compound	space group	case	theory	remark	result
monoclinic V2Mo2S7Se	Pm	ε = -3% along [001], all other strain components zero	LDA	-	DOS within ~0.4 eV of E_F 0.405 states/eV per atom; largest on-site spin moment 0.000 Bohr magnetons; electron spin polarization in an energy window around E_F -15.29 %
hexagonal Al3Hf3C5	P6_3/mmc	(10-10) biaxial strain, ε = +1%	PBE	-	DOS within ~0.4 eV of E_F 0.084 states/eV per atom; E_strain 3.173 meV/atom; average in-plane stress (σ_xx + σ_yy)/2 (tensile > 0) 4.236 GPa
tetragonal Mo5Si3	I4/mcm	-	PBE	-	DOS within ~0.4 eV of E_F 0.656 states/eV per atom
hexagonal Hf2MoC3	P6_3mc	uniaxial strain ε = +3% along [11-20]	PBEsol	-	DOS within ~0.4 eV of E_F 0.648 states/eV per atom; E_strain 2.199 meV/atom; applied uniaxial stress (σ > 0 for tension) 1.725 GPa
monoclinic GeSi5C5Sn	Pm	-	PBEsol	-	DOS within ~0.4 eV of E_F 0.113 states/eV per atom
orthorhombic Mo3NbSe8	Pmm2	-2.25% (001) biaxial strain, out-of-plane dimension fixed	vdW-DF2	doubtful	DOS within ~0.4 eV of E_F 0.277 states/eV per atom
hexagonal Mo3TiS8	P-6m2	-	LDA	-	DOS within ~0.4 eV of E_F 0.140 states/eV per atom
monoclinic Sn3Sr2Ba2Si5	Cm	-	PBE+SOC	-	DOS within ~0.4 eV of E_F 0.212 states/eV per atom
orthorhombic MoHfGe2	Pmmn	same cell size and shape as HfTiGe2	PBE	-	DOS within ~0.4 eV of E_F 0.661 states/eV per atom
Co3Ni2Si10	C2/m	-2.4% biaxial strain in the (001) plane	PBE	-	DOS within ~0.4 eV of E_F 0.217 states/eV per atom; E_strain 12.50 meV/atom; average in-plane stress (σ_xx + σ_yy)/2 (tensile > 0) -6.681 GPa
TaNbN2	Pm	+2% uniaxial strain along [100], other dimensions held	PBEsol	-	DOS within ~0.4 eV of E_F 0.136 states/eV per atom; E_strain 7.083 meV/atom; applied uniaxial stress (σ > 0 for tension) 10.26 GPa
orthorhombic Ni2Fe	Cmmm	-	LAK	-	DOS within ~0.4 eV of E_F 0.594 states/eV per atom; electron spin polarization in an energy window around E_F -59.07 %; largest on-site spin moment 3.149 Bohr magnetons
B2 AuMn	-	(111) biaxial strain, ε = -1.5%	AM05	-	DOS within ~0.4 eV of E_F 0.586 states/eV per atom
TiMo3Ge8	Pm	-	PBE	-	DOS within ~0.4 eV of E_F 0.361 states/eV per atom
Ti5TaO10	Amm2	-	PBE	-	DOS within ~0.4 eV of E_F 0.464 states/eV per atom
orthorhombic TiNbGe2	Pmmm	-	PBE	-	DOS within ~0.4 eV of E_F 0.598 states/eV per atom